Simulation summary

Calculations on rhombohedral Ti2MnZnO6 (space group No. 146) with r²SCAN+U yield an energy above hull of 9 meV/atom and a density of 4.88 g/cm³.
With r2SCAN, we obtain for monoclinic SrBa3N2F2 (space group No. 8) an energy above hull of 3 meV/atom, a cohesive energy of 4.39 eV/atom and a density of 5.37 g/cm³.